Calculated properties

Compound  Space group  System  Functional  Remark  Ionization potential [eV]
SrUO₄(01-12) surface  R-3m  -  r²SCAN  -  6.2
Ho₄MgS₇(31-1) surface  C2/m  -  r2SCAN+rVV10  4f levels left out  5.2
Sr4N2Cl5  Immm  (011) surface  r2SCAN+rVV10  -  4.7
18R-SnSe₂(0001) surface  -  -  r2SCAN+rVV10  -  6.3